DFT results

Task: estimate the PW6B95-D3(BJ)//ωB97X-D3(BJ) result for the gas-phase protolysis MoO2I2 + N2H4 → MoO2(NH2NH)I + HI (remark: the same calculation in ωB97M-V missed its lab check on activation energies).
Answer: transition-state enthalpy at 298 K (relative to the separated reactants, singlet path, step 2 of 2) 5.4 kJ/mol

Q: What does PBE0-D3(BJ)//ωB97X-D3(BJ) give for the gas-phase protolysis Ru(dmpd)2 + HCl → Ru(dmpd)Cl + Hdmpd (Hdmpd: 2,4-dimethyl-1,3-pentadiene, dmpd: 2,4-dimethylpentadienyl) (remark: the same calculation in ωB97M-V missed its lab check on activation energies)?
A: The transition-state enthalpy at 298 K (relative to the separated reactants, singlet path, step 2 of 2) is 41.1 kJ/mol.

Task: estimate the PBE0-D3(BJ)//ωB97X-D3(BJ) result for the gas-phase silylation WH2Cp2 + SiH4 → WH2(SiH3)Cp + CpH (remark: not checked against measurements; strong spin-orbit coupling is left out).
Answer: transition-state enthalpy at 298 K (relative to the separated reactants, singlet path, step 2 of 2) 136.9 kJ/mol

Task: estimate the CCSD(T)//ωB97X-D3(BJ) result for the oxidative addition reaction Ru(CO)$_3$ + H$_2$ → RuH$_2$(CO)$_3$ in the gas phase (remark: the same calculation in ωB97M-V missed its lab check on activation energies; its basis overbinds saddles with such heavy atoms, so the barrier is probably too low).
Answer: transition-state enthalpy at 298 K (relative to the separated reactants, singlet path, step 2 of 2) -75.0 kJ/mol

Q: What does PBE0-D3(BJ)//ωB97X-D3(BJ) give for the gas-phase reaction SiCl(CH3)3 + Si(NH2)4 → Si(CH3)3(NH2) + SiCl(NH2)3 (second reactant: a molecular model of an amino group; surface modeled: silicon nitride) (remark: not checked against measurements)?
A: The transition-state enthalpy at 298 K (relative to the separated reactants, singlet path, step 2 of 2) is 65.1 kJ/mol.

Q: What does CCSD(T)//ωB97X-D3(BJ) give for the gas-phase ligand exchange RhCl(CO)2 + AlH(CH3)2 → RhH(CO)2 + Al(CH3)2Cl (remark: not checked against measurements; its basis overbinds saddles with such heavy atoms, so the barrier is probably too low)?
A: The transition-state enthalpy at 298 K (relative to the separated reactants, singlet path, step 2 of 2) is -196.4 kJ/mol.

Q: What does PBE0-D3(BJ)//ωB97X-D3(BJ) give for the gas-phase silylation RhCl(CO)2 + Si2Cl6 → Rh(SiCl3)(CO)2 + SiCl4 (remark: not checked against measurements)?
A: The transition-state enthalpy at 298 K (relative to the separated reactants, singlet path, step 2 of 2) is -80.9 kJ/mol.

Q: What does CCSD(T)//ωB97X-D3(BJ) give for the gas-phase reaction between MoO$_2$I$_2$ and BH$_3$ yielding the addition product MoH(O)(BH$_2$O)I$_2$ (remark: not checked against measurements; one step's saddle wasn't found in DFT; its basis overbinds saddles with such heavy atoms, so the barrier is probably too low)?
A: The transition-state enthalpy at 298 K (relative to the separated reactants, singlet path, step 2 of 2) is -53.4 kJ/mol.

Task: estimate the r²SCAN-D4//ωB97X-D3(BJ) result for the gas-phase ligand exchange Ir(MeCp)(chd) + Al(CH3)3 → Ir(CH3)(chd) + Al(MeCp)(CH3)2 (chd: 1,3-cyclohexadiene) (remark: not checked against measurements).
Answer: transition-state enthalpy at 298 K (relative to the separated reactants, singlet path, step 1 of 2) 71.0 kJ/mol

Q: What does r²SCAN-D4//ωB97X-D3(BJ) give for the gas-phase reaction Al(CH3CH(CH3)O)(CH3)2 + Si(NH2)4 → Al(CH3)2(NH2) + Si(NH2)3(OCH(CH3)2) (second reactant: a molecular model of an amino group; surface modeled: silicon nitride) (remark: not checked against measurements)?
A: The transition-state enthalpy at 298 K (relative to the separated reactants, singlet path, step 2 of 2) is -75.4 kJ/mol.

Task: estimate the r²SCAN-D4//ωB97X-D3(BJ) result for the gas-phase ligand exchange MoH2Cp2 + AlCl3 → MoH2CpCl + AlCpCl2 (remark: not checked against measurements).
Answer: transition-state enthalpy at 298 K (relative to the separated reactants, singlet path, step 1 of 2) 33.1 kJ/mol

Q: What does PW6B95-D3(BJ)//ωB97X-D3(BJ) give for the gas-phase conversion of NbCl$_5$ to Nb(NH$_2$NH)Cl$_4$ via protonolysis by N$_2$H$_4$ with release of HCl (remark: the same calculation in ωB97M-V missed its lab check on activation energies)?
A: The transition-state enthalpy at 298 K (relative to the separated reactants, singlet path, step 1 of 2) is -19.7 kJ/mol.